First-principles data

compound  case  functional  remark  defect level (+1/-1) above E_V of silicon [eV]  E_c − E(+1/-1), Si [eV]  Fermi level above the amorphous SiO2 VBM at which charge states +1 and -1 have equal formation energy [eV]  trap depth below the conduction band of amorphous SiO2, +1/-1 transition [eV]
H_i in the interfacial region of SiO2 on Si(001)  d = 0.4 Å from interface 1 into a-SiO2, bonding: 1 O (q = +1), 1 Si (q = -1)  HSE06  one site in one model; this method missed its lab check  0.84  0.29  4.44  3.03